* TaWMo₂P₄ (space group Pmm2): r2SCAN meta-GGA N(E) within ~0.2 eV of EF 0.355 states/eV per atom
* SrBaRu2O6 (space group P4/mmm): DFT (PBEsol) N(E) within ~0.2 eV of EF 0.520 states/eV per atom, DOS spin polarization near EF 5.55 %, highest spin magnetic moment among all atomic sites 1.148 μB
* ZrCuPb₂ (space group P4/nmm): DFT (PBEsol) N(E) within ~0.2 eV of EF 0.524 states/eV per atom
* Cd2SnSe2Te (space group P3m1), at 1.5 GPa: DFT (PBE) N(E) within ~0.2 eV of EF 0.135 states/eV per atom
* Cu₂TlS₂ (space group I4/mmm): rev-vdW-DF2 N(E) within ~0.2 eV of EF 0.579 states/eV per atom
* InAgTe₂ (space group P4̄2₁m), +3% biaxial strain in the (100) plane: DFT (PBE) (remark: doubtful) N(E) within ~0.2 eV of EF 0.313 states/eV per atom
* Cd₂SSe (space group R3̄m): DFT (PBE) (remark: doubtful) N(E) within ~0.2 eV of EF 0.104 states/eV per atom
* CaMnBi2 (space group I-4m2), +4.5% uniaxial strain along [100]: DFT (PBEsol) (remark: doubtful) N(E) within ~0.2 eV of EF 0.287 states/eV per atom
* PNbO₄ (space group Cmmm): r2SCAN meta-GGA (remark: doubtful) N(E) within ~0.2 eV of EF 0.051 states/eV per atom
* AgGa (space group Cmmm): r2SCAN meta-GGA N(E) within ~0.2 eV of EF 0.241 states/eV per atom, ⟨vF⟩ 12.47 10⁵ m/s
* CsCl-type LaZn: DFT (PBE) N(E) within ~0.2 eV of EF 1.077 states/eV per atom, ⟨vF⟩ 3.892 10⁵ m/s, polycrystalline shear modulus in the Voigt-Reuss-Hill approximation 25.58 GPa, VRH Young's modulus 65.01 GPa, elastic constant C11 68.74 GPa, elastic constant C12 36.48 GPa
* Pb₂CGe (space group P6₃mc), +1.2% uniaxial strain along [1-100]: DFT (PBE) N(E) within ~0.2 eV of EF 0.398 states/eV per atom, E_strained − E_unstrained 0.474 meV per atom, applied uniaxial stress (σ > 0 for tension) 0.541 GPa
* Heusler Ni2MnSn (space group Fm-3m), -0.75% biaxial strain in the (111) plane: DFT (PBEsol) N(E) within ~0.2 eV of EF 0.648 states/eV per atom, ⟨vF⟩ 4.425 10⁵ m/s, DOS spin polarization near EF -28.69 %, highest spin magnetic moment among all atomic sites 3.457 μB, E_strained − E_unstrained 1.549 meV per atom, direction-averaged in-plane stress σip (positive for tension) -2.414 GPa
* Ta₂TiC₃ (space group P3̄m1), -3.6% uniaxial strain along [0001], other dimensions held: rev-vdW-DF2 N(E) within ~0.2 eV of EF 0.307 states/eV per atom
* MgCuO₂ (space group P6̄m2), -1% biaxial strain in the (0001) plane: DFT (PBEsol) N(E) within ~0.2 eV of EF 0.449 states/eV per atom, ⟨vF⟩ 3.003 10⁵ m/s, E_strained − E_unstrained 2.066 meV per atom
* Bi₃AlN₄ (space group P4̄3m): revPBE N(E) within ~0.2 eV of EF 0.366 states/eV per atom
* CuGaAsCl, sheet, on the lattice of CuScAsCl: r2SCAN meta-GGA N(E) within ~0.2 eV of EF 0.566 states/eV per atom
* Ga₃AlN₂P₂ (space group Cm): DFT-LDA N(E) within ~0.2 eV of EF 0.035 states/eV per atom
* NiAs-type MoN (space group P63/mmc), -2.25% biaxial strain in the (11-20) plane: DFT (PBE) N(E) within ~0.2 eV of EF 0.460 states/eV per atom, ⟨vF⟩ 6.904 10⁵ m/s, E_strained − E_unstrained 23.93 meV per atom, direction-averaged in-plane stress σip (positive for tension) -17.32 GPa
* BaCaIrO₄ (space group I4mm), on the lattice of BaSrIrO4: DFT (PBEsol) N(E) within ~0.2 eV of EF 0.568 states/eV per atom, DOS spin polarization near EF -4.10 %, highest spin magnetic moment among all atomic sites 0.090 μB
* CoPtPd₂Si₄ (space group Pm), +1% uniaxial strain along [010]: DFT (PBEsol) N(E) within ~0.2 eV of EF 0.247 states/eV per atom, E_strained − E_unstrained 0.368 meV per atom, applied uniaxial stress (σ > 0 for tension) 0.843 GPa
* HfNiSi₄ (space group Amm2), at 4 GPa: DFT (PBE) N(E) within ~0.2 eV of EF 0.543 states/eV per atom
* Hg₂STe (space group P4/mmm), at 3 GPa: PW91 N(E) within ~0.2 eV of EF 0.427 states/eV per atom, ⟨vF⟩ 7.215 10⁵ m/s
* PtTe, sheet: DFT (PBEsol) N(E) within ~0.2 eV of EF 0.576 states/eV per atom